First-principles data

orthorhombic In<sub>2</sub>Au<sub>5</sub>Ni in No. 25 was studied in GGA-PBEsol, where its density of states within about 0.2 eV of the Fermi level equals 0.392 states/eV per atom.